Simulation summary

r2SCAN shifted to the HSE06 gap+SOC gives AgBi2Se3Cl (P21/m) a computed optical absorption onset relative to E_g of 0.24 eV, a direct-transition absorption onset at α = 10 × 10⁴ cm⁻¹ of 1.52 eV, a direct absorption coefficient at 589 nm of 34 per μm and an ideal solar cell efficiency for a 0.5 μm thick absorber with direct absorption only of 23.0 %.
r²SCAN predicts that MgAs2 (I4122) has an As 4s orbital occupancy per atom of 1.7, an occupied As 4s band center relative to the valence band maximum of -10.28 eV, an As 4p orbital occupancy per atom of 3.8 and an occupied As 4p band center relative to the valence band maximum of -2.44 eV.
r²SCAN predicts that Ga4RhNi3Y2 (P-4m2) has a density of states at the Fermi level of 0.59 per eV per atom.
r²SCAN gives AlV6Sb (Amm2) a plasma frequency ω_p of 2.14 eV, an RMS Fermi velocity of 2.33 ×10⁵ m/s, a ρλ of 26.7 ×10⁻¹⁶ Ω m², a min. plasma freq. of 1.67 eV, a maximum Drude plasma frequency of 2.54 eV and a resistivity scaling figure of merit ρλ for the best axis of 19.3 ×10⁻¹⁶ Ω m².
r²SCAN predicts that AgY2C (R-3m) has a cell volume per atom of 21.2 Å³ per atom.
HSE predicts that Cs3As5O9 (P31m) has a computed minimum direct band gap of 4.53 eV and a computed band gap in the presence of spin-orbit coupling of 4.45 eV.
r2SCAN+rVV10 predicts that CeAgRbCl6 (P-31c) has an E_f of -1.94 eV/atom.
r²SCAN predicts that ZnNi2Y6 (Immm) has a nearest-neighbour spacing d(Ni–Ni) of 2.30 Å, a shortest Y–Ni bond length of 2.74 Å and a shortest Y–Zn bond length of 3.00 Å.
r2SCAN+U predicts that TlCuPdF5 (Imma) has a cell volume per atom of 15.5 Å³ per atom.
r²SCAN predicts that Cu6Se2S (C2/m) has a shortest Cu–S bond length of 2.21 Å and a shortest Cu–Se bond length of 2.33 Å.
r2SCAN+rVV10 gives CrCuCs2Se4 (Fddd) an electric field gradient (EFG) V_zz at cesium nuclei of -1.34 ×10²¹ V/m², a (V_xx − V_yy)/V_zz at the Cs site of 0.79, a magnitude of e²qQ/h at the Cs site of 0.111 MHz, a max. NQR freq. (Cs) of 0.022 MHz, an electric field gradient (EFG) V_zz at copper nuclei of -2.61 ×10²¹ V/m² and a (V_xx − V_yy)/V_zz at the Cu site of 0.03.
r²SCAN predicts that LaF3 (lanthanum trifluoride) (Pmmn) has an electron effective mass m* of 6.80 m₀.
r²SCAN gives Hf2TiRh (P4/mmm) a DOS(E_F) (with SOC) of 0.44 per eV per atom and an E_coh with spin-orbit coupling of 5.97 eV/atom.
r2SCAN+rVV10 gives AgMoBrCl6 (P1) a cell volume per atom of 27.6 Å³ per atom.
r²SCAN predicts that RhLuSr3O6 (R-3c) has an O 2p orbital occupancy per atom of 5.1 and an occupied O 2p band center relative to the valence band maximum of -3.08 eV.
HSE predicts that Cs2B12H12 (cesium dodecahydro-closo-dodecaborate) (Fm-3) has a computed minimum direct band gap of 6.47 eV and a computed band gap in the presence of spin-orbit coupling of 6.47 eV.